First-principles data

When the reaction Hf(OCH3)* + F* + CH3OH(g) → Hf(OCH3)2* + HF(g) at a top Hf atom (originally bonded to 6 F; already out on the surface, 6.3 Å from its lattice site) on fluorinated monoclinic HfO2(-111), with 18.3 F per nm² (in a rebuilt form of the surface, 1.31 nm² cell) is calculated with ωB97M-V//r2SCAN+rVV10 (remark: not checked against measurements; includes a rearrangement of the surface; the surface has many rebuilt forms, and lower ones may exist; the surface is metastable, as it has a lower form), the ligand-uptake reaction energy is 0.14 eV.
We ran rev-vdW-DF2//r2SCAN+rVV10 on the reaction Sc* + F* + SiBr4(g) → ScBr* + SiFBr3(g) at a top Sc atom (originally bonded to 6 F) on ScF3(100) (6-fold coordinated site) (surface unit cell of 1.62 nm²) (remark: not checked against measurements) and found that its ligand-uptake reaction energy is -0.40 eV.
We ran r2SCAN+rVV10 on the reaction GaBr2* + F* + SiBr4(g) → GaBr3* + SiFBr3(g) at a top Ga atom (originally bonded to 5 F) on GaF3(01-12) at its fivefold site (2.01 nm² cell) (remark: not checked against measurements; a state may be metastable) and found that its ligand-uptake reaction energy is 0.35 eV.
We ran rev-vdW-DF2//r2SCAN+rVV10 on the reaction La* + NMe3(g) → La(NMe3)* at a top La atom (originally bonded to 8 Cl) on (10-10) facet of LaCl3 (surface unit cell of 1.96 nm²) (remark: not checked against measurements) and found that its ligand-uptake reaction energy is -0.91 eV.
When the reaction Zr* + N2H4(g) → Zr(N2H4)* at the added Zr atom (originally bonded to 6 F) on β-ZrF4(100) + 1 ZrF4 unit (surface unit cell of 1.54 nm²) is calculated with RPBE//r2SCAN+rVV10 (remark: not checked against measurements), the ligand-uptake reaction energy is -1.00 eV.
We ran ωB97M-V//r2SCAN+rVV10 on the reaction Si* + Hhfac(g) → Si(hfac)* + H* (on O) at a top Si atom (originally bonded to 4 O) on amorphous SiO2 presenting 1.4 free OH per nm² (surface unit cell of 1.45 nm²) (remark: not checked against measurements; a state may be metastable; another Si also takes a fifth neighbour, which the equation doesn't show; one patch of a glass that a learned potential made; the site is in a strained three-membered ring; the surface is metastable, as it has a lower form) and found that its ligand-uptake reaction energy is -1.64 eV.
We ran HSE06-D3(BJ)//r2SCAN+rVV10 on the reaction Cu(SMe2)* + SMe2(g) → Cu(SMe2)2* at a top Cu atom (originally bonded to 4 Cl) on CuCl2(001) (1.67 nm² cell) (remark: not checked against measurements; a lower magnetic state may exist; a state may be metastable; its electronic state is in doubt) and found that its ligand-uptake reaction energy is -0.45 eV.
We ran rev-vdW-DF2//r2SCAN+rVV10 on the reaction Hf(THF)* + THF(g) → Hf(THF)2* at a top Hf atom (originally bonded to 6 F) on (100) facet of HfF4 (surface unit cell of 1.52 nm²) (remark: not checked against measurements) and found that its ligand-uptake reaction energy is -0.81 eV.